compound; system; method; remark; result
SiHSiH(ads) on Rh(111); -; r2SCAN+rVV10//rev-vdW-DF2; "the same calculation in rev-vdW-DF2 missed its lab check; some starts fell apart, so it may be short-lived; the slab's lower magnetic state isn't used"; reaction energy of formation from gaseous SiH4 and gaseous H2 -3.51 eV
CH2(ads) on Mo3Si(110) with Si termination; -; RPBE//rev-vdW-DF2; the same calculation in rev-vdW-DF2 missed its lab check; reaction energy of formation from gaseous CH4 and gaseous H2 1.28 eV
Cl interstitial in 5:1:6 (In:Ga:Zn) amorphous In-Ga-Zn oxide; at a site where it rests at charge -1 as a chloride ion, with Cl bonded to Ga at 2.56 Å, Zn at 2.61 Å, Zn at 2.75 Å, In at 2.87 Å, In at 2.97 Å, Fermi level at the conduction band minimum, against ½Cl2; r²SCAN; "a learned potential made the glass; not checked against measurements; one site in one model"; formation energy of the defect in the -1 charge state -0.66 eV
c-C(CH2CH3)CH2CH2CHCH/Co(0001); -; RPBE//rev-vdW-DF2; the same calculation in rev-vdW-DF2 missed its lab check; reaction energy of formation from gaseous CH4 and gaseous H2 7.88 eV
Ru(C2H4)F4 adsorbed on Al-terminated RuAl(100); -; RPBE//rev-vdW-DF2; the same calculation in rev-vdW-DF2 missed its lab check; formation energy taking Ru(s), CH4(g), HF(g) and H2(g) as the reference states -1.84 eV
MoH2Cp adsorbed on Mo(110); -; rev-vdW-DF2; this method missed its lab check; energy of formation from Mo(s), CH4(g) and H2(g) 3.36 eV
Co(iPr-amd) adsorbed on Si-terminated CoSi2(111); iPr-amd: N,N'-diisopropylacetamidinate; optB88-vdW//rev-vdW-DF2; the same calculation in rev-vdW-DF2 missed its lab check; formation energy taking Co(s), CH4(g), NH3(g) and H2(g) as the reference states 4.48 eV
interstitial molecular N2 in amorphous In-Ga-Zn-O with In:Ga:Zn of 1:3:2; site next to a void, relaxing at q = 0 to an N2 molecule with no N–metal bonds, Fermi level at the CBM, referenced to gas-phase N2; r²SCAN; "a learned potential made the glass; not checked against measurements; without dispersion; one site in one model"; formation energy of the defect in the 0 charge state 0.87 eV
MoNF2 on Mo/N-terminated β-Mo2N(001); -; RPBE//rev-vdW-DF2; the same calculation in rev-vdW-DF2 missed its lab check; formation energy taking Mo(s), HF(g), NH3(g) and H2(g) as the reference states -1.34 eV
Ru(CH3C(O)CHC(CH2)O) adsorbed on Ru(10-15); -; optB88-vdW//rev-vdW-DF2; the same calculation in rev-vdW-DF2 missed its lab check; formation energy taking Ru(s), CH4(g), H2O(g) and H2(g) as the reference states 3.23 eV
F interstitial in 1:4:1 (In:Ga:Zn) amorphous In-Ga-Zn oxide; fluoride site at q = -1, bond lengths F–Ga 1.91 Å and F–In 2.20 Å, EF at the CBM, referenced to ½F2; HSE06 (relaxed in HSE06); "a learned potential made the glass; not checked against measurements; one site in one model"; formation energy of the defect in the -1 charge state -2.88 eV
EtCp adsorbed on Si-terminated NiSi2(111); -; RPBE//rev-vdW-DF2; the same calculation in rev-vdW-DF2 missed its lab check; reaction energy of formation from gaseous CH4 and gaseous H2 8.03 eV
SiH3_ad on the Si termination of tetragonal MoSi2(112) already bearing Mo adatoms at an areal density of 19.4 nm⁻²; periodic surface cell of 1.24 square nanometres; rev-vdW-DF2; "this method missed its lab check on clean surfaces; the surface itself rearranges; an adsorbed state may be short-lived"; "reaction energy of formation from gaseous SiH4 and gaseous H2 -2.57 eV; ΔE_ads relative to the clean surface (positive = weaker adsorption) -1.79 eV"
F on O's site in amorphous InGaZnO4 of low density (5.24 g/cm³); at an O site originally bonded to Ga at 1.82 Å, Ga at 1.89 Å, Zn at 2.03 Å, Fermi level at the conduction band minimum, against ½F2 and ½O2; HSE; "a learned potential made the glass; not checked against measurements; one site in one model"; formation energy of the defect in the +1 charge state -0.67 eV
self-trapped-hole peroxide center with net charge +2 in amorphous In-Zn mixed oxide ([In]:[Zn] = 5:1); on atoms within a few Å of an O site at the top of the valence band, originally bonded to Zn at 1.94 Å, In at 2.08 Å, In at 2.11 Å, Zn at 2.18 Å, Fermi level at the conduction band minimum, against the perfect film; r²SCAN; "a learned potential made the glass; not checked against measurements, and a related check on crystals missed; one site in one model"; formation energy of the defect in the +2 charge state 1.75 eV
SiHCH3 on the Si-terminated C49-TiSi2(021) surface (a < c < b); -; RPBE//rev-vdW-DF2; the same calculation in rev-vdW-DF2 missed its lab check; formation energy relative to CH4(g), SiH4(g) and H2(g) 0.15 eV